{"compound": "PbSnI4", "system": "atomically thin sheet", "method": "HSE06@PBE", "ionization energy [eV]": 6.5}
{"compound": "tungsten disulfide (WS2)", "system": "atomically thin sheet", "method": "PBEsol", "ionization energy [eV]": 5.7}
{"compound": "HfSO4", "system": "atomically thin sheet", "method": "PBEsol", "ionization energy [eV]": 5.0}
{"compound": "As2Te3", "system": "sheet, -0.75% uniaxial strain along a shortest lattice vector", "method": "PBE", "ionization energy [eV]": 4.6}
{"compound": "BiSbSTe2", "system": "atomically thin sheet, both in-plane lattice constants changed by +0.5%", "method": "PBE", "remark": "doubtful: the k-points may have missed a band edge, or a crossing of bands", "ionization energy [eV]": 5.3}
{"compound": "germanium selenide (GeSe)", "system": "atomically thin sheet", "method": "LDA", "ionization energy [eV]": 4.4}
{"compound": "HfZrP2ICl", "system": "atomically thin sheet", "method": "r²SCAN", "ionization energy [eV]": 5.8}
{"compound": "ordered WS1.5Se0.5", "system": "atomically thin sheet, uniaxial Δa/a0 = +1%, with a the shortest lattice vector", "method": "LDA", "remark": "doubtful", "ionization energy [eV]": 5.5}